r²SCAN predicts that BaLa₂ZnO₅ (#140) (calculated at 300 K) has a lattice thermal conductivity of 2.5 W/(m K), an isotopically pure lattice thermal conductivity of 2.5 W/(m K), a lattice thermal conductivity in 100 nm grains of 2.1 W/(m K), a lattice thermal diffusivity of 1.1 mm²/s, an isochoric heat capacity of 2.35 MJ/(m³ K) and a heat capacity weighted anharmonic linewidth percent of frequency of 3.6.

r²SCAN+rVV10 and r²SCAN predicts that stibioclaudetite (SbAsO₃) (#14) has a strongest Raman line of 416 cm-1, a strongest Raman line percent of area of 44, a strongest Raman line efficiency of 890 ×10⁻⁹ per cm per sr, a total Raman efficiency of 2000 ×10⁻⁹ per cm per sr and a mean electronic permittivity of 4.30.

r²SCAN+rVV10 predicts that CdSnAsP (#24) (calculated at 600 K) has a cubic forces at classical thermal displacements percent of harmonic of 26, a four phonon percent of heat carrying phonons scattering of 30 and a tunnelling percent of conductivity of 2.

r²SCAN predicts that Ba₅Ta₄O₁₅ (#164) (calculated at 600 K) has a lattice thermal conductivity of 2.0 W/(m K), an isotopically pure lattice thermal conductivity of 2.0 W/(m K), a lattice thermal conductivity in 100 nm grains of 1.8 W/(m K), a lattice thermal diffusivity of 0.75 mm²/s, an isochoric heat capacity of 2.70 MJ/(m³ K) and a heat capacity weighted anharmonic linewidth percent of frequency of 4.4.

r²SCAN with spin–orbit coupling gives electrons in magnesium indium selenide (#166) (remark: The undoped crystal's own electrons and holes change the coefficient by 10 μV/K or more up to 10¹⁸ per cm³ at 900 K, and the second set's often at heavier doping and lower temperature too. Those values hang on the gap, and on giving electrons and holes the same relaxation time. r2SCAN usually makes a gap too narrow. HSE06 gives these bands a gap of 1.17 eV) a highest power factor over relaxation time (300 K) of 1.5 ×10¹⁰ W/(m K² s), a highest power factor over relaxation time (600 K) of 4.0 ×10¹⁰ W/(m K² s) and a highest power factor over relaxation time (900 K) of 7.2 ×10¹⁰ W/(m K² s).

r²SCAN+U gives Ca₂NiWO₆ (#14) a rms displacement at 298 K (W, a) of 0.057 Å, a rms displacement at 298 K (W, b) of 0.056 Å, a rms displacement at 298 K (W, c) of 0.056 Å, a rms displacement at 298 K (O, a) of 0.079 Å, a rms displacement at 298 K (O, b) of 0.079 Å and a rms displacement at 298 K (O, c) of 0.080 Å.

r²SCAN gives ordered Ga₀.₂Al₀.₈P (#44) (calculated at 300 K) a frequency below which heat is carried (50%) of 74 cm-1 and a frequency below which heat is carried (90%) of 183 cm-1.

HSE06 predicts that CuNiP₂O₇ (#5) has an electronic permittivity of 3.17, a refractive index of 1.78, a birefringence of 0.076, a reflectance below the gap of 0.079 and an electronic polarisability of 11.7 Å³ per formula unit.

r²SCAN predicts that Ba₂LuBiO₆ (#148) has a volume of 15.5 Å³ per atom.

r²SCAN+U predicts that nickel arsenate (#64) (calculated at 600 K) has a cubic forces at classical thermal displacements percent of harmonic of 22, a four phonon percent of heat carrying phonons scattering of 6 and a tunnelling percent of conductivity of 9.

r²SCAN predicts that ordered ZnSe₀.₅S₀.₅ (#115) has a band gap at 300 K in r2SCAN of 1.97 eV.

r²SCAN gives ZrSn(PO₄)₂ (#12) (remark: has imaginary modes; without LO-TO splitting) a highest zone-center phonon frequency of 1184 cm⁻¹.